{"formula": "MoPt2-type Pt2W", "case": "under 8 GPa", "xc": "PET-OMAD-S (machine-learned potential)", "lowest Γ-point phonon frequency excluding acoustic modes (imaginary reported as negative) [cm-1]": 115.4}
{"formula": "La2ScZn", "sg": "P4mm", "xc": "GGA-PBEsol", "lowest Γ-point phonon frequency excluding acoustic modes (imaginary reported as negative) [cm-1]": 65.22}